clean TiN(100), surface Ti atom (bonded to H and 5 N, and to Si of the adsorbate; 0.1 Å below the adsorbate-free surface's top heavy atom) beside intact adsorbed SiH3, coverage 0.86 × 10¹⁴ cm⁻² / r²SCAN+rVV10 / Ti–H bond length: 2.06 Å / d<sub>min</sub>(Ti–N): 2.07 Å / longest Ti–N bond: 2.13 Å / interatomic distance of the Ti-Si bond (substrate to adsorbate): 3.03 Å
bulk CoCl2 (space group R-3m), etch reaction CoCl2(s) + 2 N2H4(g) → CoCl2(N2H4)2(g) / r²SCAN+rVV10 (remark: another spin state is close in energy) / energy of the overall reaction per atom removed: -0.37 eV
amorphous indium-zinc oxide (2:1 In:Zn), O atom (bonded to 3 In; 2.74 Å from the defect) at interstitial H (charge -1; as H on metal; nearest metals Zn at 1.6 Å, Zn at 1.8 Å, Zn at 2.9 Å, In at 2.9 Å and In at 3.1 Å) / LAK on r²SCAN geometries (remark: such values missed their lab check; a learned potential made the glass; usually not the lowest form at this charge) / ¹⁷O quadrupolar coupling constant C_Q: -2.59 MHz
aluminium trifluoride (AlF<sub>3</sub>), lattice Al atom given an initial recoil energy, α-AlF<sub>3</sub> structure, struck atom bonded to 6 F, 176-atom cell, T = 0 K, recoil along [1 -0.81 -0.19 0.09] (four-index hexagonal axes), 38° off the nearest bond vector, passing 1.0 Å from the F atom 3.4 Å ahead, one 42.8 eV recoil run / DFT-r2SCAN (remark: not checked against measurements) / excess potential energy ΔE<sub>pot</sub> over the pristine lattice at the trajectory's highest-energy snapshot: 29.43 eV
α-cristobalite SiO<sub>2</sub>(101) with mixed OSiMe3/OH termination (2.4 and 2.4 nm⁻², respectively), etch step (*O)Si(CH3)3 + HF(g) + MeOH(g) → (*O)SiF(CH3)2 + CH3OH(g) + CH4(g) (HF replacing CH3, with MeOH as the proton's relay), surface unit cell of 1.63 nm² / r²SCAN+rVV10 (remark: this method missed its lab check on barriers) / E<sub>a</sub> from the adsorbed state: 2.20 eV / relative energy of the transition state, with the separated reactants as zero: 0.84 eV / activation energy of the reverse reaction, measured from the adsorbed products: 3.63 eV
boron nitride (BN), lattice B atom given an initial recoil energy, hexagonal BN structure, bonded to 3 N, 192-atom cell at 0 K, at r2SCAN+rVV10's lattice, kicked about 3° off [0001], 88° from pointing at a bonded neighbour, on a line that passes 0.2 Å from the N atom 3.2 Å ahead / r²SCAN molecular dynamics / greatest distance of the primary recoil atom from its original site for an initial kinetic energy of 11.9 eV: 1.51 Å / greatest distance of the primary recoil atom from its original site for an initial kinetic energy of 14.3 eV: 1.73 Å / greatest distance of the primary recoil atom from its original site for an initial kinetic energy of 17.2 eV: 1.92 Å / greatest distance of the primary recoil atom from its original site for an initial kinetic energy of 20.6 eV: 2.07 Å / greatest distance of the primary recoil atom from its original site for an initial kinetic energy of 24.8 eV: 2.20 Å / greatest distance of the primary recoil atom from its original site for an initial kinetic energy of 29.7 eV: 2.30 Å
bare GaN(10-10), etch step CCl4(g) → CCl3 (on 2 Ga) + Cl (on 1 Ga), where the CCl3 is held only through its Cl, with no bond from its C to the surface (CCl4 breaking its C-Cl bond), 0.99 nm² cell / RPBE//r²SCAN+rVV10 (remark: not checked against measurements; a far lower form of the product probably exists; the path was followed in a higher electronic state) / energy of reaction (infinitely separated reactants to product): 0.50 eV
decomposition of adsorbed AlCp(CH<sub>3</sub>CH(CH<sub>2</sub>)CH<sub>3</sub>)2 to adsorbed AlCp(CH<sub>3</sub>CH(CH<sub>2</sub>)CH<sub>3</sub>) and adsorbed CH<sub>3</sub>CH(CH<sub>2</sub>)CH<sub>3</sub> on the Al/Ru-terminated (110) surface of RuAl / RPBE//rev-vdW-DF2 (remark: the barrier may be too low, as DFT didn't follow the whole path) / saddle-point energy with respect to the gaseous reactant: -0.09 eV